PET-OMat-S (machine-learned potential) run on LaNiGe in #109 finished: minimum optical phonon frequency ω_min at the Γ point (imaginary modes negative) = 60.00 1/cm
r²SCANh run on Zn4Hg2Se4TeS in #8 finished: calculated bandgap = 0.73 eV
DFT (r2SCAN) run on InGa2NSb2 in #8 finished: lattice constant a = 13.52 Å, b-axis lattice constant = 3.971 Å, c lattice constant = 5.728 Å, mass per unit volume = 6.057 g/cm^3, mean nearest-neighbor separation = 2.253 Å, conventional unit cell angle β = 114.1 °
DFT-PBEsol run on Mg6GaAl in #123 (remark: without LO-TO splitting) finished: top zone-centre optical mode = 270 1/cm